polar orthorhombic (Pca21) ZrO2 with La on 6.25% of the cation sites, Y on 6.25% of the cation sites and compensating vacancies on 3.12% of the O sites, stress-free, one quasi-random Zr28La2Y2O62 cell by r²SCAN+rVV10 (remark: the polar phase is strongly distorted) → volume/cation 34.87 Å3, average polar distortion amplitude per anion, measured from the fluorite positions 0.207 angstrom